Task: estimate the r²SCAN+rVV10 result for triclinic C7H7NO3 (No. 2).
Answer: electrons per atom (filled shells, C 2p) 2.6, band centre from the valence band top (filled shells, C 2p) -4.98 eV, electrons per atom (filled shells, H 1s) 0.7, band centre from the valence band top (filled shells, H 1s) -5.96 eV, electrons per atom (filled shells, O 2p) 4.5 and band centre from the valence band top (filled shells, O 2p) -3.59 eV

Task: estimate the r²SCAN+rVV10 result for orthorhombic Br9Nb2S4Tl5 (No. 71).
Answer: band centre from the valence band top (filled shells, Br 4p) -2.48 eV

Task: estimate the r2SCAN meta-GGA result for hexagonal AlAsC2Nb4 (No. 187).
Answer: mean Bader basin volume (Nb) 13.7 Å³, mean Bader basin volume (Al) 19.0 Å³, mean Bader basin volume (C) 11.5 Å³ and mean Bader basin volume (As) 19.4 Å³

Task: estimate the r2SCAN meta-GGA result for cubic Au4SbSr (No. 216).
Answer: mean Bader charge (Sr) 1.45 e, mean Bader charge (Au) -0.34 e and mean Bader charge (Sb) -0.09 e

Q: What does r2SCAN meta-GGA give for ZnPd2AuO6 (Cmmm)?
A: The resistivity times mean free path along worst axis is 396 ×10⁻¹⁶ Ω m².

Task: estimate the HSE06 hybrid DFT result for benitoite-type KMgO9P3.
Answer: calculated least direct gap 7.24 eV and calculated band gap with spin-orbit coupling 7.01 eV

Q: What does r2SCAN meta-GGA give for cubic Dy4Ge6Ir7 (No. 229)?
A: The volume is 17.1 Å³/atom.

Task: estimate the r2SCAN meta-GGA result for tetragonal Be2Nb2Pt (No. 127).
Answer: resistivity times mean free path along worst axis 25.9 ×10⁻¹⁶ Ω m²

Q: What does r2SCAN meta-GGA give for orthorhombic CaLa3S4 (No. 65)?
A: The elastic constant (C44) is 28.1 GPa, the elastic constant (C55) is 80.5 GPa and the elastic constant (C66) is 27.6 GPa.

Q: What does r2SCAN meta-GGA give for tetragonal Ag3CoZn4 (No. 123)?
A: The bulk modulus is 111 GPa.

Task: estimate the r²SCAN+rVV10 result for HgCdCl4 (C2/m).
Answer: electrons per atom (filled shells, Hg 5d) 10, band centre from the valence band top (filled shells, Hg 5d) -5.09 eV, electrons per atom (filled shells, Cd 4d) 10, band centre from the valence band top (filled shells, Cd 4d) -6.72 eV, electrons per atom (filled shells, Cl 3p) 5.6 and band centre from the valence band top (filled shells, Cl 3p) -1.70 eV

Task: estimate the r2SCAN meta-GGA result for orthorhombic B7Co4Nb3 (No. 63).
Answer: shear modulus 188 GPa, Young's modulus 467 GPa, Poisson ratio 0.24, density 7.62 g/cm³, hydrostatic bulk modulus 297 GPa and universal anisotropy index 0.17

Q: What does r²SCAN+U give for orthorhombic Eu2FeO7Sb (No. 74)?
A: The volume is 12.6 Å³/atom.

Task: estimate the r2SCAN meta-GGA result for orthorhombic Ga2NbTi (No. 38).
Answer: plasma frequency 3.88 eV, rms Fermi velocity 4.03 ×10⁵ m/s, resistivity times mean free path 13.7 ×10⁻¹⁶ Ω m², lowest plasma frequency 3.70 eV, highest plasma frequency 4.19 eV and resistivity times mean free path along best axis 12.0 ×10⁻¹⁶ Ω m²

Q: What does r²SCAN+U give for Cr(BF4)2 (C2/c)?
A: The net magnetic moment is 0.36 μB/atom.

Q: What does r2SCAN meta-GGA give for trigonal F6Li2Tc (No. 162)?
A: The quadrupole coupling size (Tc) is 2.06 MHz, the highest NQR line (Tc) is 0.344 MHz, the field gradient Vzz (F) is 11.7 ×10²¹ V/m² and the field gradient's asymmetry (F) is 0.22.